{"formula": "Cu4Zn3 intermetallic", "sg": "Immm", "xc": "DFT-PBEsol", "remark": "without LO-TO splitting", "highest-frequency Γ mode without LO–TO splitting [cm^-1]": 230}